First-principles data

With r²SCAN, we obtain for the (100) face of PtTe$_{5}$ (#10) (t$_{film}$ = 5.1 Å) a ⟨d$_{NN}$⟩ of 2.786 Å, a height difference between the highest and lowest nuclei in the film of 2.822 Å and a shortest interatomic distance of 2.713 Å. With r²SCAN, we obtain for the (001) face of HgCd$_{2}$ (#139) (t$_{film}$ = 8.7 Å) a ⟨d$_{NN}$⟩ of 2.885 Å, a height difference between the highest and lowest nuclei in the film of 6.697 Å and a shortest interatomic distance of 2.878 Å. Calculations on the (11$\bar{2}$0) face of Rh$_{2}$Zn$_{4}$GeSi (#187) (t$_{film}$ = 4.1 Å) with r²SCAN yield a ⟨d$_{NN}$⟩ of 2.400 Å, a height difference between the highest and lowest nuclei in the film of 2.659 Å and a shortest interatomic distance of 2.259 Å. Calculations on the (010) face of SnBiSe$_{3}$ (#11) (t$_{film}$ = 8.1 Å) with r²SCAN yield a ⟨d$_{NN}$⟩ of 2.626 Å, a height difference between the highest and lowest nuclei in the film of 6.233 Å and a shortest interatomic distance of 2.504 Å. Calculations on the (001) face of EuSnF$_{7}$ (#4) (t$_{film}$ = 8.1 Å) with GGA-PBEsol yield a ⟨d$_{NN}$⟩ of 1.973 Å, a height difference between the highest and lowest nuclei in the film of 8.448 Å and a shortest interatomic distance of 1.893 Å. Calculations on the (001) face of Ti$_{2}$NbPt$_{3}$ (#74) (t$_{film}$ = 11.8 Å) with r²SCAN yield a ⟨d$_{NN}$⟩ of 2.742 Å, a height difference between the highest and lowest nuclei in the film of 10.10 Å and a shortest interatomic distance of 2.707 Å. Calculations on the (100) face of Zr$_{6}$PtPd (#139) (t$_{film}$ = 11.7 Å) with r²SCAN yield a ⟨d$_{NN}$⟩ of 2.851 Å, a height difference between the highest and lowest nuclei in the film of 9.411 Å and a shortest interatomic distance of 2.701 Å. With r²SCAN, we obtain for the (010) surface of MgIn2 (Cm) (6.7 Å film) a ⟨d$_{NN}$⟩ of 3.008 Å, a height difference between the highest and lowest nuclei in the film of 6.058 Å and a shortest interatomic distance of 2.940 Å.